Calculated properties

Crystal	Space group	System	Functional	Remark	Result
gas-phase reaction WF6 + Si(OH)3(Si(OH)3) → W(Si(OH)3)F5 + SiF(OH)3	-	second reactant: a molecular model of an oxygen vacancy, which is an Si-Si bond; surface modeled: silica	r²SCAN-D4 on a saddle from the learned potential OrbMol-v2	not checked against measurements; DFT didn't confirm this saddle	electronic energy of the singlet transition state relative to the separated reactants 100.1 kJ/mol
SiGe (F-43m) with Cd on 3.12% of the Ge sites (7.3×10²⁰ cm⁻³)	-	ordered alloy, periodic array of neutral dopants, at the undoped r2SCAN lattice, no spin-orbit coupling	r2SCAN meta-GGA	the same calculation in HSE06 missed its lab check	rigid-band m*_opt of the dopant-free host at matched hole concentration 0.347 m_e; rigid-band unscreened plasma energy of the pristine host at equal hole density 2.41 eV
zircon-type ZrSiO4	-	Si-site Ca (Ca(Si))	HSE06 hybrid DFT	the host's gap may be too narrow	(+1/+3) charge transition level above the VBM 1.06 eV; (+1/+3) charge transition level below the CBM 5.40 eV
pristine α-MoO3(010)	-	ligand transfer O* + PF5 → O-PF4* + F*, which hands F to a top Mo atom (originally bonded to 6 O), lateral cell area of 1.29 nm²	r²SCAN+rVV10	not checked against measurements; the ligand ends on another atom; the slab may be too thin	energy change from the separated reactants to the product 0.38 eV
a bilayer of H-MoSeTe (Te-Mo-Se from the bottom) on H-MoSeTe (Se-Mo-Te from the bottom) sliding from AbA BcB to AbA CaC stacking	-	sites lettered from the bottom, anions in capitals	r²SCAN+rVV10	not checked against measurements	cell parameter a (kept at the isolated-layer value) 3.418 Å; magnitude of the electrostatic potential step across a lone H-MoSeTe layer on this lattice 0.788 V; electrostatic potential step change (top − bottom, in vacuum) 59.4 mV; switchable out-of-plane polarization P_2D (half the absolute change in dipole per area) 0.263 pC/m; interlayer BE 20.70 meV/Å²; activation energy for interlayer sliding 14.48 meV per unit cell
TiAlN2	I4_1/amd	Cl bound to the Ti vacancy, Cl next to 6 N, 3 Ti and 1 Al, with one Al shifted from its own site onto an Ti site	PBEsol on rescaled r²SCAN geometries	not checked against measurements; the small cell strains the interstitial, raising its energy; the lone vacancy reconstructs, with one Al atom moved from its own site to a site of Ti	interstitial Cl–vacancy binding energy without zero-point correction (positive = attractive) 1.80 eV; energy released when the vacancy captures an interstitial Cl atom (positive if exothermic, with r²SCAN zero-point correction) 1.79 eV
Zr occupying a single Si vacancy 4.2 Å below the MnP-type RhSi(011) surface with Si termination	-	axis convention b < a < c	BEEF-vdW on rescaled rev-vdW-DF2 geometries	the same calculation in rev-vdW-DF2 missed its lab check on pure metals; a whole plane shifted sideways, so it may depend on the slab's size	substitution energy E_sub (Zr on the Si site, elemental solid reference states) 1.40 eV
gaseous YH	-	name: yttrium monohydride	binary-encounter-Bethe (BEB) theory on G0W0 levels//ωB97X-D3(BJ)	not checked against measurements	maximum total electron-impact ionization cross section 7.80 Å²; position of the maximum in the electron ionisation cross-section 40 eV
short-circuited WN/wz-Zn0.67Mg0.33O/WN heterostructure (W-terminated electrodes, all layers (0001)-oriented)	-	8 cation monolayers, ordered supercell with zigzag chains of the less abundant cation, NiAs-type WN strained to match the film in-plane, single-domain	RPBE on r²SCAN+rVV10 geometries	the same calculation in HSE06 missed its lab check; an interface reacted; carriers spilled into the film in r2SCAN+rVV10, so barriers and fields reflect a pinned band edge, not the interface	electron Schottky barrier height with polarization pointing away from the interface -0.63 eV; electron barrier height for polarization directed toward the interface -0.80 eV; hole barrier height for polarization directed away from the interface 2.46 eV; hole injection barrier at the electrode to which the polarization points 2.63 eV
surface reaction CH3OH* → CH2OH* + H* over Ru(10-15) in the presence of 1.8 adsorbed acac groups per nm²	-	1.69 nm² cell, acac: acetylacetonate	harmonic transition-state theory on optB88-vdW//rev-vdW-DF2	the same calculation in rev-vdW-DF2 missed its lab check on clean surfaces' barriers	log10 of the forward rate coefficient in s⁻¹ at 200 °C 4.0; log10 of the forward rate coefficient in s⁻¹ at 300 °C 5.5; log10 of the forward rate coefficient in s⁻¹ at 400 °C 6.6; log10 of the reverse rate constant in s⁻¹ at 300 °C, per site at unit coverages 3.5
a-InGaZnO (In:Ga:Zn = 3:1:1)	-	O atom (bonded to 2 In and 1 Zn; 3.89 Å from the defect) at an O vacancy holding two H (charge +2; as one H on metal and a hydroxyl; the missing O was bonded to 3 In and 1 Zn; nearest metals In at 2.1 Å, In at 2.2 Å, Zn at 2.7 Å, In at 2.7 Å and Zn at 2.9 Å)	LAK on r²SCAN geometries	such values missed their lab check; a learned potential made the glass	¹⁷O NMR quadrupolar coupling parameter C_Q 5.48 MHz
Si(001) with an overlayer of Si3N4	-	Si atom (bonded to 3 N at 1.72 to 1.86 Å and 1 Si at 2.46 Å; 3.5 Å from the defect's centre; 0.3 Å into the amorphous Si3N4 from the interface) at interstitial H (charge +1; 0.4 Å into the Si from the interface) in a stack	HSE06 ΔSCF	atoms' shifts narrowly missed their lab check; one small model of the interface; the frozen core made Si's shifts 12% too large in test molecules; includes this model's interface dipole	Si 2p BE shift (zero at the mean line inside defect-free Si) 2.25 eV